Calculations on orthorhombic PtFe2Ba4O10 in #64 with r²SCAN+U yield an effective density of valence states at 300 K of 9.6e+19 per cm³, a distance to the next valence band of its spin of 0.00 eV and a distance to the valence top of the other spin of 0.35 eV.